Computed values

crystal, space group, system, functional, remark, result
Co2PtNi, Pmmm, -, LDA, -, electronic density of states near the Fermi level (within about 0.2 eV) 1.131 states/eV per atom; average Fermi velocity 2.781 10⁵ m/s; spin polarization ratio near the Fermi energy -66.67 %; arithmetic mean of the Voigt and Reuss shear moduli 130.5 GPa; E_Hill 337.1 GPa; maximum spin magnetic moment on a single atom 1.683 Bohr magnetons
Na3WO4, I-42m, -, PBEsol, "doubtful: a missing or small moment may come from starting with too little spin, or none", electronic density of states near the Fermi level (within about 0.2 eV) 0.422 states/eV per atom
YGa, Cmcm, -, rev-vdW-DF2, -, electronic density of states near the Fermi level (within about 0.2 eV) 0.851 states/eV per atom; average Fermi velocity 2.893 10⁵ m/s
rock salt indium phosphide, -, +1.6% uniaxial strain along [110], PBEsol+SOC, -, electronic density of states near the Fermi level (within about 0.2 eV) 0.547 states/eV per atom; average Fermi velocity 7.281 10⁵ m/s
TiTeSe2, Pm, +1.2% uniaxial strain along [100], mBEEF, "doubtful: the average over energy may be far from the value at the Fermi level itself, and can even change the other way", electronic density of states near the Fermi level (within about 0.2 eV) 0.158 states/eV per atom
Cu7Pb, I4/mmm, -, optB86b-vdW, -, electronic density of states near the Fermi level (within about 0.2 eV) 0.307 states/eV per atom
MnPd2Ga, I4/mmm, -, PBEsol, -, electronic density of states near the Fermi level (within about 0.2 eV) 0.330 states/eV per atom; average Fermi velocity 5.496 10⁵ m/s; spin polarization ratio near the Fermi energy -10.44 %; maximum spin magnetic moment on a single atom 3.664 Bohr magnetons; E_MAE (easy axis > 0) -0.118 meV atom⁻¹; magnetocrystalline anisotropy constant K (K > 0 for an easy axis) -1.345 MJ/m³
ScCr4C4, I4/m, at 6 GPa, PBEsol, -, electronic density of states near the Fermi level (within about 0.2 eV) 0.744 states/eV per atom
VW2Si6, Immm, "+1.6% uniaxial strain along [100], other dimensions held", PBEsol, -, electronic density of states near the Fermi level (within about 0.2 eV) 0.303 states/eV per atom; strain-induced change in total energy 3.536 meV atom⁻¹; uniaxial stress (tension positive) 5.472 GPa
ZrPdGe, P-6m2, -, PBEsol, -, electronic density of states near the Fermi level (within about 0.2 eV) 0.454 states/eV per atom; average Fermi velocity 4.530 10⁵ m/s; arithmetic mean of the Voigt and Reuss shear moduli 70.98 GPa; E_Hill 185.2 GPa; energy per atom referenced to the Pnma structure 104.5 meV atom⁻¹; Hill-averaged Poisson ratio 0.304
CoNiSn, F-43m, -, PBEsol+SOC, not the ground state, electronic density of states near the Fermi level (within about 0.2 eV) 1.797 states/eV per atom; maximum spin magnetic moment on a single atom 1.281 Bohr magnetons; maximum absolute site-resolved orbital moment m_orb 0.170 Bohr magnetons
MnCo5Ga2, I4/mmm, +2% biaxial strain in the (110) plane, LDA, -, electronic density of states near the Fermi level (within about 0.2 eV) 0.951 states/eV per atom; spin polarization ratio near the Fermi energy -40.51 %; maximum spin magnetic moment on a single atom 2.651 Bohr magnetons